DFT results

C on As's site with added H near the interface of Al2O3 on As-terminated In0.5Ga0.5As(001), depth 3.8 Å in the In$_{0.5}$Ga$_{0.5}$As, upper As-terminated (001) face against Al$_{2}$O$_{3}$, interface 1
functional: r2SCAN meta-GGA
remark: one site in one model; not checked against measurements
passivation reaction energy (negative if exothermic) exchanging atoms with H2 molecules (Fermi level at mid-gap of In0.5Ga0.5As): -0.75 eV

heavily doped InAs (F-43m) with 3.12% substitution of In by Hf ([Hf] = 5.6×10²⁰ cm⁻³), without spin-orbit coupling, r2SCAN+rVV10 cell size and shape kept as before doping, periodically spaced neutral dopants
functional: TASK on r2SCAN geometries
remark: the same calculation in HSE06 missed its lab check; dopant states pin the Fermi level, so the carrier count is an estimate
rise of the absorption edge (undoped host with as many electrons in rigid bands): 0.981 eV
optical effective mass (undoped host with as many electrons in rigid bands): 0.198 m_e
unscreened plasma energy (undoped host with as many electrons in rigid bands): 1.00 eV

zinc-blende AlN co-doped with 2.08% Si on the cation sublattice and 2.08% C on the anion sublattice, no applied stress, one SQS realization with cell contents Al$_{47}$SiCN$_{47}$
functional: r2SCAN+rVV10
mean Bader charge of Al: 2.49 e
mean Bader charge of Si: 3.07 e
mean Bader charge of N: -2.49 e
mean Bader charge of C: -3.03 e

bare Co(0001), reaction WCl5 → WCl4* + Cl* (dissociative adsorption), 0.84 nm² cell
functional: RPBE//r2SCAN+rVV10
remark: r2SCAN+rVV10 missed its lab check on barriers
transition-state energy (relative to the separated reactants): -1.47 eV

amorphous indium-zinc oxide (2:1 In:Zn), In atom (bonded to 6 O; 2.88 Å from the defect) at interstitial H (charge +1; as a hydroxyl; nearest metals Zn at 2.4 Å, Zn at 2.6 Å, In at 2.7 Å, In at 2.9 Å and In at 2.9 Å)
functional: LAK on r2SCAN geometries
remark: such values missed their lab check, which had only other elements; a learned potential made the glass
quadrupole coupling C_Q of ¹¹⁵In: -229 MHz

GaN(10-10), with one NH2 on each top Ga and one H on each top N, band of the wag of NH2 bonded to Ga (4 modes per cell) at the reacting site before the step N-H* + HfCl4 → N-HfCl3* + HCl, 1.0 nm² cell
functional: rev-vdW-DF2
remark: not checked against measurements
infrared intensity (per cell, field normal to the surface): 18 km/mol

(22-47) twin–matrix interface in TaN (structure type WC)
functional: PBEsol + Landauer transport
remark: the same calculation in r2SCAN missed its lab check on pure metals' clean boundaries; a lower structure may exist; sensitive to the cell, as the crystal has few channels
specific resistance: 44.3 fΩ m²
mean electron reflection probability: 61.4 %
Landauer conductance per area: 0.01386 ×10¹⁵ S/m²

bimolecular gas-phase exchange SiBr$_{4}$ + BCl$_{3}$ → SiBr$_{3}$Cl + BBrCl$_{2}$
functional: ωB97X-D3(BJ)
activation entropy at 298 K and 1 bar (from separated reactants, singlet path): -168.3 J/(mol K)
zero-point contribution to the activation enthalpy (from separated reactants, singlet path): 1.0 kJ/mol

first-order saddle point on the gas-phase protolysis pathway from SiCl$_{3}$NH$_{2}$ + NH$_{3}$ to SiCl$_{2}$(NH$_{2}$)$_{2}$ + HCl, along the singlet reaction coordinate
functional: ωB97X-D3(BJ)
Si-Cl distance (breaking bond): 2.97 Å
Si-Cl Mayer bond order (breaking bond): 0.26
H-N distance (breaking bond): 1.10 Å
H-N Mayer bond order (breaking bond): 0.73
Si-N distance (forming bond): 1.83 Å
Si-N Mayer bond order (forming bond): 0.89

Zr at the (21-31) twin boundary in hcp Ru, one solute atom per 0.93 nm²
functional: r2SCAN meta-GGA
remark: only its sign was checked against measurements; the host has moments that may be an artifact
Rice-Wang change in the work of separation per solute atom (negative if embrittling) (solute at its most stable site on either fracture surface): -0.69 eV
change in the work of separation per area (solute at its most stable site on either fracture surface): -0.12 J/m²

amorphous Ga-Zn oxide (Ga:Zn = 5:1), Zn atom (bonded to 4 O; 3.84 Å from the defect) at an O vacancy (charge 0; the missing O was bonded to 3 Ga and 1 Zn; nearest metals Ga at 1.4 Å, Ga at 1.8 Å, Zn at 2.6 Å, Ga at 2.8 Å and Ga at 3.5 Å)
functional: r2SCAN meta-GGA
remark: such values missed their lab check; a learned potential made the glass; includes a lasting rearrangement of the glass
quadrupole coupling C_Q of ⁶⁷Zn: -11.9 MHz
field-gradient asymmetry η: 0.64

beta-gallium oxide, substitutional fluorine on the oxygen site next to substitutional zinc on the gallium site, charge +1, spin 1/2, on the Ga site with 4 O at a mean 1.84 Å and the O site with 3 Ga at a mean 1.91 Å, about C1 symmetry, nucleus: Ga with 6 O at 1.92 to 2.07 Å, 2.03 Å from the atom with the most spin
functional: HSE06 hybrid DFT
remark: the isotropic part lacks core polarization
principal ⁶⁹Ga hyperfine value (smallest in size): -45.8 MHz
principal ⁶⁹Ga hyperfine value (middle in size): -46.0 MHz
principal ⁶⁹Ga hyperfine value (largest in size): -46.3 MHz